First-principles data

Crystal, Symmetry, Theory, States at the Fermi level per eV per atom of its element (Hf 5d), States at the Fermi level per eV per atom of its element (Mn 3d), States at the Fermi level per eV per atom of its element (Ru 4d), States at the Fermi level per eV per atom of its element (Pt 5d)
HfMnRuPt, F-43m, r²SCAN, 0.24, 0.093, 0.24, 0.14